First-principles data

optB88-vdW//rev-vdW-DF2 gives CH₃C(CH)CH₃(ads) → CH₃C(C)CH₃(ads) + H(ads) on the Ru(101̄5) surface (remark: the same calculation in rev-vdW-DF2 missed its lab check) an activation energy (Ea) relative to the adsorbed reactant state of 0.30 eV.
RPBE//rev-vdW-DF2 predicts that CH₃C(O)CHC(CH₂)O(ads) → CH₂C(O)CHC(CH₂)O(ads) + H(ads) on the Mo(111) surface has an activation energy (Ea) relative to the adsorbed reactant state of 0.35 eV.